Ag4PtCu3 (space group C2/m)
functional: GGA-PBEsol
electronic density of states near the Fermi level (within about 0.2 eV): 0.269 states/eV per atom